Calculated properties

Within r²SCAN+rVV10, the reaction O-H* + ZnCl2 → O-ZnCl* + HCl (first ligand exchange) on hydroxylated cubic bixbyite In2O3(111) with 3.4 bridging OH groups per nm² (1.78 nm² supercell) (remark: not checked against measurements) is found to have a precursor-state adsorption energy before reaction (negative = bound) of -2.48 eV, an energy change on going from the separated reactants to the separated products of -0.07 eV, an E(adsorbed products) − E(separated reactants), before desorption of -0.44 eV and a desorption energy of the gaseous product of 0.36 eV.

The etch step (*N)2(*NH)SiCl + H2O(g) → (*N)2(*NH)Si(OH) + HCl(g) (H2O replacing Cl) on Cl/NH-terminated β-Si3N4(0001) (6.0 Cl/nm², 6.0 NH/nm²) (cell area 1.50 nm²) was studied in HSE06-D3(BJ)//r²SCAN+rVV10 with a ωB97M-V cluster correction (remark: not checked against measurements), where its adsorption energy of the pre-reaction complex (negative if exothermic) equals -0.15 eV, its ΣE(isolated products) − ΣE(isolated reactants) equals -0.17 eV, its reaction energy ΔEr (free reactants to adsorbed products, desorption excluded) equals -0.47 eV and its desorption energy of the gas-phase product equals 0.30 eV.

Within HSE06-D3(BJ)//r²SCAN+rVV10 with a ωB97M-V cluster correction, the etch step (*Ge)3Ge(OH) + HF(g) → (*Ge)2GeF(OH) + *GeH (HF breaking the Ge-Ge back bond) on H-covered Ge(111) with one adatom bound to each topmost Ge (cell area 1.25 nm²) (remark: not checked against measurements; a structure isn't fully relaxed) is found to have an adsorption energy of the pre-reaction complex (negative if exothermic) of -0.51 eV and a ΔE_rxn from isolated reactants to product of 0.34 eV.

The reaction SiHCl(g) + H* → SiH2Cl* (insertion in a surface bond) at a surface Si atom on H-passivated 4H-SiC(0001) (0.98 nm² supercell) was studied in rev-vdW-DF2//r²SCAN+rVV10 (remark: not checked against measurements), where its precursor-state adsorption energy before reaction (negative = bound) equals -0.43 eV and its energy of reaction, from isolated reactants to product equals -1.79 eV.

Within HSE06-D3(BJ)//r²SCAN+rVV10 with a ωB97M-V cluster correction, the etch step (*O)2SiF2 + H2(g) → (*O)SiHF2 + *OH (H2 breaking the Si-O back bond; once the site has reacted with 1 HF) on amorphous SiO2 slab terminated with OH at an areal density of 4.1 nm⁻² (Si site, starting coordination 2 F (1.57, 1.58 Å) + 2 O (1.60, 1.61 Å), rupture of the 1.61 Å bond, lateral cell area 1.45 nm²) (remark: not checked against measurements; one patch of a glass that a learned potential made; one site of one small amorphous model; the surface is metastable, as it has a lower form) is found to have an adsorption energy of the pre-reaction complex (negative if exothermic) of -0.05 eV and a ΔE_rxn from isolated reactants to product of 0.74 eV.

Within RPBE//r²SCAN+rVV10, the reaction N-H* + SiH(NMe2)3 → N-SiH(NMe2)2* + HNMe2 (first ligand exchange) on Si(100)-(2×1) with one Si–NH2 and one Si–H on every dimer (same-side NH2 ordering along the row) (cell area 1.18 nm²) (remark: not checked against measurements) is found to have an energy of adsorption of the unreacted species (exothermic taken as negative) of 0.44 eV, a final-state energy with the by-product desorbed, referenced to the isolated reactants of 0.09 eV, a reaction energy from separated reactants to separated products at the most favorable site found of 0.22 eV, an energy of reaction with all products still adsorbed, relative to the isolated reactants of 0.48 eV and a desorption energy of the gas-phase product of -0.39 eV.

Within HSE06-D3(BJ)//r²SCAN+rVV10, the reaction GeH4(g) → GeH3* + H* (dissociative adsorption) at the two atoms of one dimer (bare Si and bare Si) on clean Si(001)-(2×1) with one Ga atom in the nearest equivalent top-layer site not bonded to the reaction site (2.36 nm² supercell) (remark: not checked against measurements) is found to have a precursor-state adsorption energy before reaction (negative = bound) of -0.55 eV and an energy of reaction, from isolated reactants to product of -2.49 eV.

Within HSE06-D3(BJ)//r²SCAN+rVV10, the ligand transfer O* + SO2Cl2 → O-SO2Cl* + Cl*, which hands Cl to a top Mo atom (originally bonded to 6 O) on clean α-MoO3(010) (1.29 nm² supercell) (remark: not checked against measurements; the slab may be too thin) is found to have an adsorption energy of the unreacted molecule (negative = exothermic) of -0.41 eV and a reaction energy referenced to the separated reactants of 0.39 eV.

The reaction SiH4(g) → SiH3* + H* (dissociative adsorption; SiH3 goes to the As atom and H to the Ga atom) at the two atoms of one dimer (bare Ga and bare As) on clean c(4×4)α-reconstructed GaAs(001) surface (middle dimer in its block, cell area 1.28 nm²) was studied in RPBE//r²SCAN+rVV10 (remark: not checked against measurements), where its precursor-state adsorption energy before reaction (negative = bound) equals 0.13 eV and its energy of reaction, from isolated reactants to product equals 0.08 eV.

The etch step *Sr + *OH + HCl(g) → *Sr-Cl + H2O(g) (HCl turning OH into H2O, with its Cl going to Sr; once the site has reacted with 1 HCl) on pristine tetragonal SrTiO3(001) with SrO termination (1.21 nm² supercell) was studied in rev-vdW-DF2//r²SCAN+rVV10 (remark: not checked against measurements), where its adsorption energy of the unreacted molecule (negative = exothermic) equals -0.67 eV, its energy change of reaction, separated reactants to products after desorption equals -0.90 eV, its energy of the adsorbed products relative to the separated reactants, before desorption equals -1.88 eV and its product desorption energy equals 0.98 eV.

Within ωB97M-V//r²SCAN+rVV10, the reaction C2H2(g) → C2H2* (addition to dangling bonds; one C atom bonds to each site) at the two atoms of one dimer (bare Ge and bare Ge) on Si(001)-(2×1) with all other surface sites capped by H (2.36 nm² supercell) (remark: not checked against measurements) is found to have a precursor-state adsorption energy before reaction (negative = bound) of -0.58 eV and an energy of reaction, from isolated reactants to product of -2.15 eV.

The etch step *HfF2 + HF(g) → *HfF2-F + H (on 1 O) (HF splitting its H-F bond; once the site has reacted with 2 HF) on bare m-HfO2(001) surface (1.06 nm² supercell) was studied in r²SCAN+rVV10 (remark: not checked against measurements; the surface is metastable, as it has a lower form), where its adsorption energy of the unreacted molecule (negative = exothermic) equals -0.64 eV.